First-principles data

With PBE, we obtain for ScBN<sub>2</sub> (P3m1, #156) a density of 3.372 g/cm³, a mean distance to the nearest neighbour of 1.698 Å, a lattice constant a of 3.089 Å, a lattice constant c of 4.992 Å and a mean distance from the Sc site to its 4 nearest neighbours of 2.024 Å. With PET-MAD-S 1.6 (machine-learned potential), we obtain for V<sub>6</sub>CN<sub>2</sub> (P312, #149) an elastic constant C44 of 141.7 GPa. Calculations on HfSiC<sub>2</sub> (P3m1, #156) (same cell size and shape as TiSiC<sub>2</sub>) with PBE yield a calculated band gap of 0.59 eV. With PBE, we obtain for Na<sub>2</sub>CaNI (P4/mmm, #123) (-3% axial strain in the [100] direction) an energy relative to the unstrained cell of 3.105 meV/atom and a uniaxial stress, positive in tension of -1.480 GPa.